Computed values

| formula | system | method | remark | isotropic ²⁹Si hyperfine coupling a [MHz] | axial ²⁹Si hyperfine coupling b (A∥ = a + 2b) [MHz] |
|---|---|---|---|---|---|
| 4H-silicon carbide | pair made of the H interstitial and substitutional vanadium on the Si site, 4H polytype, charge -2, spin 1, on the quasi-cubic site of Si, about Cs symmetry, nucleus: Si with 4 C at 1.84 to 1.96 Å and 1 H at 1.86 Å, 2.97 Å from the atom with the most spin | HSE06 | the isotropic part lacks core polarization | -13.9 | -0.67 |